First-principles data

ordered Hf0.75Zr0.25O2 in I-42m, (100) in-plane biaxial strain of +2.4%, no out-of-plane cell relaxation by DFT-PBE => ⟨dNN⟩ 2.066 Å, shortest bond length from O to its first coordination sphere 2.053 Å, maximum first-shell bond length around oxygen 2.087 Å
Ge3Si5C5Sn3 in R3m, (0001) in-plane biaxial strain of +4.5%, no out-of-plane cell relaxation by DFT-PBE => ⟨dNN⟩ 2.140 Å, shortest bond length from C to its first coordination sphere 1.906 Å, maximum first-shell bond length around carbon 2.284 Å
TiNiAl4 in Amm2, +4.5% shear, axes [100] and [001] by DFT-PBEsol => ⟨dNN⟩ 2.554 Å, shortest bond length from Ti to its first coordination sphere 2.645 Å, maximum first-shell bond length around titanium 2.959 Å
chalcopyrite CuAlSe2, cell parameters taken from CuGaSe2 by DFT-PBE => ⟨dNN⟩ 2.448 Å, average distance from the Al site to its 4 nearest neighbors 2.444 Å
ordered MoS0.5SeTe0.5 in P3m1, (0001) in-plane biaxial strain of +1.5%, no out-of-plane cell relaxation by rev-vdW-DF2 => ⟨dNN⟩ 2.546 Å, shortest bond length from S to its first coordination sphere 2.452 Å, maximum first-shell bond length around sulfur 2.452 Å
ZrCo6Ge3Si3 in P-6m2, under uniaxial strain of +1.6% in the [1-100] direction, other dimensions fixed by DFT-r2SCAN => ⟨dNN⟩ 2.378 Å, shortest bond length from Zr to its first coordination sphere 2.574 Å, maximum first-shell bond length around zirconium 3.119 Å
TlGaTe2, 2D form, uniaxially strained in-plane by -1.5%, normal to a shortest lattice vector by DFT-PBEsol => ⟨dNN⟩ 2.687 Å, vertical distance between the top and bottom atoms 5.352 Å, shortest bond length from Te to its first coordination sphere 2.692 Å, maximum first-shell bond length around tellurium 2.847 Å, in-plane lateral strain 0.394 %
ordered Ba0.5Sr0.5TiO3 in P4/mmm, cell parameters taken from BaSrZr2O6 by DFT-PBEsol => ⟨dNN⟩ 2.231 Å, average distance from the Ti site to its 6 nearest neighbors 2.076 Å
Cs2SiS4 in C2/m, cell parameters taken from Cs2SiSe4 by DFT-PBEsol => ⟨dNN⟩ 2.515 Å, average distance from the S site to its first coordination shell 2.132 Å
ordered Ge0.5Si0.5O2 in P21212, (100) in-plane biaxial strain of +2.4%, no out-of-plane cell relaxation by DFT-PBEsol => ⟨dNN⟩ 1.836 Å, shortest bond length from O to its first coordination sphere 1.811 Å, maximum first-shell bond length around oxygen 1.965 Å
ZrTi3O8 in Cm, +4.5% shear strain between [001] and [010] by DFT-PBE (remark: doubtful: the cells may differ in a second way, such as a distortion that only some of them made, so their differences needn't come from the stated change) => ⟨dNN⟩ 1.929 Å, shortest bond length from Zr to its first coordination sphere 2.018 Å, maximum first-shell bond length around zirconium 2.190 Å
WReS4, 2D form by DFT-PBE => ⟨dNN⟩ 2.401 Å, vertical distance between the top and bottom atoms 3.262 Å, lattice constant a 3.163 Å, b lattice parameter 5.551 Å, average distance from the W site to its 6 nearest neighbors 2.428 Å
BaPdNiAs2 in I-4m2, +1% biaxial strain in the (110) plane, other dimensions held by DFT-PBEsol => ⟨dNN⟩ 2.644 Å, shortest bond length from As to its first coordination sphere 2.443 Å, maximum first-shell bond length around arsenic 2.443 Å
GeSiN2O in Cm, (001) in-plane biaxial strain of +3%, no out-of-plane cell relaxation by DFT-PBE => ⟨dNN⟩ 1.751 Å, shortest bond length from Si to its first coordination sphere 1.683 Å, maximum first-shell bond length around silicon 1.792 Å
CoPtCu in P3m1, cell parameters taken from CoAgCu by DFT-PBE => ⟨dNN⟩ 2.627 Å, average distance from the Pt site to its 12 nearest neighbors 2.708 Å
AlP in F-43m, cell parameters taken from AlAs by DFT-PBE => ⟨dNN⟩ 2.482 Å, average distance from the P site to its 4 nearest neighbors 2.482 Å
ZrC in Fm-3m, cell parameters taken from TaC by DFT-PBE => ⟨dNN⟩ 2.240 Å, average distance from the Zr site to its 6 nearest neighbors 2.240 Å
ordered Cd0.25Zn0.75S in P3m1, under uniaxial strain of +2.4% in the [1-100] direction, other dimensions fixed by DFT-PBEsol => ⟨dNN⟩ 2.352 Å, shortest bond length from S to its first coordination sphere 2.321 Å, maximum first-shell bond length around sulfur 2.521 Å
TiNbGe2Si2 in C2, +1.5% shear strain between [010] and [100] by DFT-PBEsol => ⟨dNN⟩ 2.576 Å, shortest bond length from Ti to its first coordination sphere 2.596 Å, maximum first-shell bond length around titanium 3.308 Å
CdCl2, sheet by DFT-PBEsol => ⟨dNN⟩ 2.632 Å, vertical distance between the top and bottom atoms 2.868 Å, lattice constant a 3.822 Å, average distance from the Cl site to its 3 nearest neighbors 2.632 Å
VWCrN3 in P3m1, cell parameters taken from TaWCrN3 by DFT-r2SCAN => ⟨dNN⟩ 2.117 Å, average distance from the V site to its 6 nearest neighbors 2.134 Å
ordered Sc0.5Ga0.5N in P4/mmm, cell parameters taken from ScAlN2 by DFT-r2SCAN => ⟨dNN⟩ 2.156 Å, average distance from the Ga site to its 6 nearest neighbors 2.158 Å
ZrS2, sheet, +4% uniaxial strain along a shortest lattice vector, other dimensions held by DFT-r2SCAN => ⟨dNN⟩ 2.564 Å, vertical distance between the top and bottom atoms 2.804 Å, shortest bond length from Zr to its first coordination sphere 2.564 Å, maximum first-shell bond length around zirconium 2.598 Å
CdGeCl6, 2D form, cell parameters taken from CdSiCl6 by DFT-PBE => ⟨dNN⟩ 2.375 Å, vertical distance between the top and bottom atoms 2.767 Å, average distance from the Ge site to its 6 nearest neighbors 2.336 Å